Simulation summary

Within PBEsol ΔSCF on r²SCAN+rVV10 geometries, a surface Al atom (bonded to 4 O, and to Br of the adsorbate; 1.4 Å below the adsorbate-free surface's top heavy atom) beside reacted SiBr4 (split into Br3HOSi (with OH from the slab, with no bond to the surface) and Br (on Al)) on amorphous Al2O3 bearing 7.2 OH groups per square nanometer (surface coverage 0.90 nm⁻²) (remark: its lab check passed, but had no case like this; one small patch, and a learned potential made the glass; the surface is metastable, as it has a lower form; its calibration, in a metal, may not carry over; other products may be lower) is found to have a core-level Al 2p3/2 binding energy (from the vacuum level of the adsorbate-free surface, calibrated to one measured line) of 79.44 eV.
Within RPBE ΔSCF on r²SCAN+rVV10 geometries, a surface Al atom (bonded to 6 Ni and 3 Al, and to Cl of the adsorbate; 0.1 Å above the adsorbate-free surface's top heavy atom) beside intact adsorbed MoOCl4 on bare NiAl (110) substrate (surface coverage 1.08 nm⁻²) (remark: its lab check passed, but had no case like this; may be in another magnetic state; its calibration, in a metal, may not carry over; at best metastable, as a reacted form is lower) is found to have a core-level Al 2p3/2 binding energy (from the Fermi level, calibrated to one measured line) of 72.86 eV.
Within r²SCAN ΔSCF on r²SCAN+rVV10 geometries, a surface Al atom (bonded to 8 Al, and to 2 O of the adsorbate; 0.2 Å above the adsorbate-free surface's top heavy atom) beside reacted O2 (split into 2 × O (on Al)) on clean Al(111) surface (surface coverage 0.91 nm⁻²) (remark: its lab check passed, but had no case like this; other products may be lower) is found to have a core-level Al 2p3/2 binding energy (from the Fermi level, calibrated to one measured line) of 73.61 eV, a core-level Al 2p3/2 binding-energy shift (relative to the substrate's own line) of 0.96 eV, an initial-state part of the Al 2p3/2 shift (relative to the substrate's own line) of 0.54 eV and a final-state (screening) part of the Al 2p3/2 shift (relative to the substrate's own line) of 0.42 eV.
Within r²SCAN ΔSCF on r²SCAN+rVV10 geometries, an Al atom (in C2H5Al; bonded to C, and to 3 Si and 3 Co of the surface) of reacted AlEt3 (split into C2H5Al (on Co and Si) and 2 × C2H5 (on Si)) on Si-terminated bare CoSi2(111) surface (outermost trilayer Si-Co-Si) (surface coverage 0.91 nm⁻²) (remark: its lab check passed, but had no case like this; its calibration, in a metal, may not carry over; other products may be lower) is found to have a core-level Al 2p3/2 binding energy (from the Fermi level, calibrated to one measured line) of 72.51 eV.
An Al atom (in AlCl2; bonded to 2 Cl, and to 2 N of the surface) of the adsorbed product of the step N-H* + AlCl3 → N-AlCl2* + HCl on AlN(10-10) fully covered with Al-NH2 and N-H groups (one NH2 per top Al, one H per top N) (surface coverage 1.08 nm⁻²) was studied in r²SCAN ΔSCF on r²SCAN+rVV10 geometries (remark: its lab check passed, but had no case like this; its calibration, in a metal, may not carry over; the product may have lower forms), where its core-level Al 2p3/2 binding energy (from the vacuum level of the adsorbate-free surface, calibrated to one measured line) equals 78.87 eV.
Within r²SCAN ΔSCF on r²SCAN+rVV10 geometries, a surface Al atom (bonded to 6 Ru and 3 Al, and to Co of the adsorbate; level with the adsorbate-free surface's top heavy atom; one of 2 alike) beside intact adsorbed CoCp2 on bare RuAl (110) substrate (surface coverage 1.00 nm⁻²) (remark: its lab check passed, but had no case like this; partly dissociated, with a bond stretched by over 18%; its calibration, in a metal, may not carry over; at best metastable, as a reacted form is lower) is found to have a core-level Al 2p3/2 binding energy (from the Fermi level, calibrated to one measured line) of 72.07 eV.
An Al atom (bonded to 3 C, and to O of the surface) of intact adsorbed AlMe3 on α-cristobalite SiO2(101) surface with 4.9 single silanol groups per nm² (surface coverage 0.61 nm⁻²) was studied in HSE06 ΔSCF on r²SCAN+rVV10 geometries (remark: its lab check passed, but had no case like this; its calibration, in a metal, may not carry over), where its core-level Al 2p3/2 binding energy (from the vacuum level of the adsorbate-free surface, calibrated to one measured line) equals 77.95 eV.
An Al atom (bonded to 2 C, and to 3 Ir of the surface) of intact adsorbed AlEt3 on clean Ir(111) surface (surface coverage 0.98 nm⁻²) was studied in r²SCAN ΔSCF on r²SCAN+rVV10 geometries (remark: its lab check passed, but had no case like this; partly dissociated, with a bond stretched by over 18%; its calibration, in a metal, may not carry over), where its core-level Al 2p3/2 binding energy (from the Fermi level, calibrated to one measured line) equals 72.83 eV.